| formula | symmetry | system | functional | remark | result |
|---|---|---|---|---|---|
| Sn3Si5C4Ge4 | P3m1, trigonal | neutral C vacancy (site 1 of 4), 48-atom host supercell | r2SCAN | - | density of states within about 0.4 eV of the Fermi level 0.213 states/eV per atom |
| NiCoSi4 | R-3m, rhombohedral | neutral Si-on-Ni antisite, 24-atom host supercell | RPBE | - | density of states within about 0.4 eV of the Fermi level 0.265 states/eV per atom |
| Au3Ag | Pm-3m, cubic | - | PBEsol | - | density of states within about 0.4 eV of the Fermi level 0.271 states/eV per atom; energy of mixing from Ag and Au in the Fm-3m structure -47.04 meV/atom |
| Zr3C2 | R-3c | N substituting for C, 6.25% N | PBEsol | - | density of states within about 0.4 eV of the Fermi level 0.609 states/eV per atom |
| LiSb | P4/mmm | neutral Sb interstitial, 32-atom cell | rSCAN | - | density of states within about 0.4 eV of the Fermi level 0.309 states/eV per atom |
| Os3LuB2 | P6/mmm, hexagonal | Pt-on-Os substitution, on 1 of 18 sublattice sites | PBEsol | - | density of states within about 0.4 eV of the Fermi level 0.531 states/eV per atom |
| β-AgMgSb | P4/nmm | neutral Ag vacancy, 24-atom cell | WC | - | density of states within about 0.4 eV of the Fermi level 0.305 states/eV per atom |
| MoAl12 | Im-3 | - | r2SCAN | - | density of states within about 0.4 eV of the Fermi level 0.297 states/eV per atom |
| PdSeS | Pca2_1, orthorhombic | neutral S-on-Se antisite, 24-atom host supercell | rev-vdW-DF2 | doubtful | density of states within about 0.4 eV of the Fermi level 0.199 states/eV per atom |
| CoSO | P3m1, trigonal | neutral S-on-Co antisite, 27-atom host supercell | rev-vdW-DF2 | doubtful | density of states within about 0.4 eV of the Fermi level 0.701 states/eV per atom |
| TaNb5N6 | R32 | - | revPBE | - | density of states within about 0.4 eV of the Fermi level 0.113 states/eV per atom |
| AlFeCo2 | Fm-3m, cubic | neutral Al vacancy, 32-atom host supercell | PBEsol | - | density of states within about 0.4 eV of the Fermi level 0.493 states/eV per atom; net spin moment of the cell 37.2 μB; largest spin moment on one atom 2.671 μB |
| L12 MnPt3 | Pm-3m | Cr substituting for Mn, 1 in 8 | PBE | - | density of states within about 0.4 eV of the Fermi level 0.883 states/eV per atom; spin polarisation near the Fermi level 35.31 %; net spin moment of the cell 32.71 μB; largest spin moment on one atom 3.838 μB |
| MoW2N3 | P-6m2, hexagonal | Ta-on-W substitution, on 1 of 8 sublattice sites | PBE | - | density of states within about 0.4 eV of the Fermi level 0.424 states/eV per atom |
| Si6C3SnGe2 | Cm, monoclinic | - | PBE+D3 | - | density of states within about 0.4 eV of the Fermi level 0.082 states/eV per atom |
| vanadium aluminum carbide MAX phase | P6_3/mmc, hexagonal | Zn-on-Al substitution, 12.5% Zn substitution | LDA | - | density of states within about 0.4 eV of the Fermi level 0.527 states/eV per atom |
| Au3In | Pmmn | Sn substituting for In, 12.5% Sn | r2SCAN | - | density of states within about 0.4 eV of the Fermi level 0.278 states/eV per atom |
| Zr3Ta2C5 | R-3m | N substituting for C (site 3 of 3), 20% N | PBEsol | - | density of states within about 0.4 eV of the Fermi level 0.269 states/eV per atom |
| Sn2SSeTe2 | P3m1 | Sb substituting for Te (site 2 of 2), 1 in 8 | LDA | - | density of states within about 0.4 eV of the Fermi level 0.478 states/eV per atom |
| cubic Laves phase Ru2La | - | - | revPBE | - | density of states within about 0.4 eV of the Fermi level 1.362 states/eV per atom |
| Pb3MgAg4Pt4 | Pmm2, orthorhombic | - | LAK | - | density of states within about 0.4 eV of the Fermi level 0.454 states/eV per atom |
| Ni2Pd2SiGe3 | Pm, monoclinic | Mn-on-Ni substitution (next to 4 Ge, 4 Pd and 2 Si), +3% biaxial strain in the (001) plane (indexed on the ordered cell), 25% Mn doping | PBEsol | - | density of states within about 0.4 eV of the Fermi level 0.391 states/eV per atom; spin polarisation near the Fermi level -22.35 %; net spin moment of the cell 2.292 μB; largest spin moment on one atom 2.242 μB |
| Ge2SiC | P-4m2 | - | GFN1-xTB (tight binding) | - | density of states within about 0.4 eV of the Fermi level 0.145 states/eV per atom |
| ZrHf4N5 | R-3m, rhombohedral | - | PBEsol | - | density of states within about 0.4 eV of the Fermi level 0.307 states/eV per atom |